potassium hexafluorobromate (space group R-3m, no. 166) by r²SCAN => electron effective mass in the ab plane 6.8 m₀, me*[001] 2.6 m₀
CsBiBe2Br8 (space group R-3, no. 148) by r2SCAN+rVV10 => electron effective mass in the ab plane 2.4 m₀, me*[001] 5.7 m₀